Formula; Space group; Case; Method; Remark; Result
ZnPS3; -; Ag substituting for Zn in a sheet, 1 in 6; PBEsol; -; WF 5.9 eV
mercury bismuth iodide Hg₃BiI₃; Pm, #6; -; PBEsol; -; atomic volume 39 Å3/atom
intermetallic Ag₆ZnGa₅; C2/m, #12; -; PET-OMAD-S (machine-learned potential); -; "G_Hill 19.88 GPa; Young's modulus (Voigt–Reuss–Hill average) 55.57 GPa; Poisson's ratio from the Hill-averaged bulk and shear moduli 0.398; polycrystalline P-wave velocity 3.598 km s⁻¹; S-wave velocity of the polycrystalline material 1.483 km s⁻¹; Debye temperature from elastic constants 197.3 K"
chalcopyrite CuBSe₂ (110) surface; -; 5.6 Å thick; HSE06; -; computed E_gap 1.9 eV
Ca8BiSbTe4Br2; C222; -; HSE06; doubtful: it includes the strain energy of another functional's geometry; E_form -1.7 eV per atom
Al₂NP (110) surface; Pmc2₁, #26; 9.0 Å thick; r2SCAN+D3(BJ)-ATM; -; electron affinity (EA) 3.3 eV
ordered Ba₀.₅Ca₁.₅Ge; Pmc2₁, #26; -; optPBE-vdW; doubtful: the gap is so narrow that the bands may be inverted; harmonic average of the effective mass of holes over crystal directions 0.278 m₀
Sr2Sn2Bi; -; (110) film, about 9 Å thick (on the ordered crystal's own axes), with In for the outermost Sn; r2SCAN; -; near-Fermi-level density of states (DOS, window half-width ≈ 0.2 eV) 0.547 states/eV per atom
magnesium lead iodide MgPb₂I₆; C2/m, #12; 2D slab, 1L nanosheet; r2SCAN+D3(BJ); -; electron affinity (EA) 3.3 eV
InAl3As2Sb2; P3m1; Ge substituting for As (next to 4 Al), 1 in 8; PET-OMat-S+D3(BJ) (machine-learned potential); -; energy of substitution 1.0 eV
ordered GaP₀.₅Sb₀.₅ (010) surface; Cm, #8; 10.2 Å thick; MACE-MPA-0+D3(BJ) (machine-learned potential); -; γ_surf 0.7 J/m^2
barium bismuth oxide Ba₃BiO; R3̄m, #166; Si_Bi, site fraction 1/7; optB88-vdW; -; near-Fermi-level density of states (DOS, window half-width ≈ 0.4 eV) 0.452 states/eV per atom
Ti3CrAl2C2; P3m1; -; HSEsol+SOC; -; near-Fermi-level density of states (DOS, window half-width ≈ 0.4 eV) 0.318 states/eV per atom
GeGaSbSe; P3m1; -; optB86b-vdW; doubtful: it relaxed to a cell whose proportions differ from the given one's by over 8%; E_form -0.2 eV per atom
Al₂In₂As₃Sb; Pmm2, #25; P_As (site 3 of 3), site fraction 1/12; HSEsol; -; "computed width of the largest electronic gap close to EF 0.967 eV; computed gap between the highest occupied and lowest unoccupied levels 0.967 eV"
CaLaPd2As2; P-3m1; neutral Pd vacancy, 24-atom cell, from the pure elements; PET-OMAD-S (machine-learned potential); -; formation energy E_f 1.0 eV